Formula & Space group & measured & Method & Remark & Formation energy per atom [eV per atom] \\
\hline
FeB-type TiSi & Pnma & formation enthalpy = -39.2 kcal/mol, or -0.85 eV/atom (orthorhombic) & optB88-vdW & doubtful: it includes the strain energy of another functional's geometry & -0.7 \\
Al2 Ni1 Pt1 & Pmn2$_1$ & - & PET-OMat-S (machine-learned potential) & - & -0.8 \\
ordered Ta$_{1.5}$Nb$_{1.5}$Ga$_2$ & Amm2 & - & GGA-PBE & - & -0.3 \\
Ag1 H2 Li1 Pt1 & C2/c & - & PET-OMat-S (machine-learned potential) & - & -0.2 \\